## Al5P3As2 in R3m, rhombohedral
DFT (PBE) results
average electron effective mass: 0.33 m₀

## LuY2O4Cl in P4/mmm, tetragonal, pressure: 9 GPa
DFT (PBEsol) results
average electron effective mass: 0.51 m₀

## Si3CO8 in C2, -1.5% biaxial strain in the (001) plane
GLLB-SC results
average electron effective mass: 0.56 m₀

## W3MoO12 in Amm2, orthorhombic, ε_[010] = +1.2%, uniaxial
DFT (r2SCAN) results
remark: doubtful
average electron effective mass: 0.27 m₀

## TeSiO4 in Cmmm, orthorhombic
PBE+D3 results
average electron effective mass: 0.98 m₀

## ScYGa2N4 in R3m, rhombohedral
PBE+rVV10L results
average electron effective mass: 0.32 m₀

## SrAl2TiO6 in R32, rhombohedral, pressure: 2.5 GPa
PBE+U results
average electron effective mass: 1.23 m₀

## Pb3ZrTi2O9 in Pmm2, orthorhombic
DFT (r2SCAN) results
remark: doubtful
average electron effective mass: 1.22 m₀

## Sr2ZrPbO6 in Fm-3m, cubic
optB88-vdW results
average electron effective mass: 0.37 m₀

## cubic Rb2KScF6
DFT (PBEsol) results
average electron effective mass: 0.52 m₀

## AlBN2 in P-6m2, hexagonal, pressure: 6 GPa
LDA (VWN) results
average electron effective mass: 0.52 m₀

## ZrGe2SiO8 in Imm2, at 4 GPa
rSCAN results
average electron effective mass: 0.34 m₀

## CdZnS2 in P3m1, +4.5% biaxial strain in the (0001) plane, other dimensions held
GLLB-SC results
average electron effective mass: 0.17 m₀

## GeSi15 in Amm2, orthorhombic, under biaxial strain of +1.5% in the (010) plane, other dimensions fixed
GFN1-xTB (tight binding) results
average electron effective mass: 0.36 m₀

## NaGaTe2 in I4/mcm, tetragonal, pressure: 1 GPa
DFT (r2SCAN) results
average electron effective mass: 0.22 m₀

## InAlP2 in R3m, rhombohedral, +2.4% axial strain along [11-20] at fixed cross-section
r²SCAN+rVV10 results
average electron effective mass: 0.37 m₀

## HgMnTe2 in Cm, monoclinic
DFT (PBEsol) results
average electron effective mass: 0.08 m₀

## Ge2HfTiO6 in P4/mmm, tetragonal, constrained to the Sn2HfTiO6 lattice
PBEsol+U results
average electron effective mass: 0.26 m₀

## Sr2TiSnO6 in P4/m, tetragonal, under biaxial strain of -0.75% in the (110) plane
DFT (PBE) results
average electron effective mass: 0.45 m₀

## Y2ScInN4 in I4/mmm, tetragonal
mBJ results
average electron effective mass: 0.23 m₀

## WMo3S8, 2D form, +3% uniaxial strain along the shortest lattice vector
DFT (PBE) results
average electron effective mass: 0.39 m₀

## In2Al8P5Sb5 in Cm, monoclinic, +4.5% axial strain along [010] at fixed cross-section
mBJ results
average electron effective mass: 0.25 m₀

## HfGeTi2O8 in Pmm2, orthorhombic, +2.25% [010]/[001] shear strain
PBE+D3(BJ) results
average electron effective mass: 0.56 m₀

## Sn4Se3S5 in Cm, monoclinic, under biaxial strain of +2.25% in the (001) plane, other dimensions fixed
PBE+D3(BJ) results
average electron effective mass: 0.41 m₀